DFT results

Compound, System, Theory, Remark, Enthalpy relative to the separated reactants at 298 K [kJ mol⁻¹]
intermediate of the gas-phase silylation Rh(C2H4)2(acac) + SiH4 → Rh(C2H4)2(SiH3) + Hacac, "singlet, whose only reacting bonds are the old Rh-O and the new Rh-Si; Hacac: acetylacetone (enol), acac: acetylacetonate", r2SCAN-D4//ωB97X-D3(BJ), not checked against measurements, -8.0